| compound | symmetry | method | density of states within about 0.4 eV of the Fermi level [states/eV per atom] |
|---|---|---|---|
| SrPt4B | P6/mmm | DFT-HSE06 | 0.374 |